beta-trisilicon tetranitride, vacancy–oxygen complex (V_N–O_N), charge +1, spin 1/2, on the N site with 3 Si at a mean 1.73 Å and the N site with 3 Si at a mean 1.74 Å, about Cs symmetry, nucleus: N with 3 Si at 1.72 to 1.74 Å, 3.52 Å from the atom with the most spin, mean of 2 alike; r2SCAN on HSE06 geometries (remark: this charge is never the stable one; in a test radical the isotropic part was over 25% off the all-electron value); isotropic ¹⁴N hfcc: 10.9 MHz; ¹⁴N anisotropic hyperfine constant b (A∥ = a + 2b): 2.11 MHz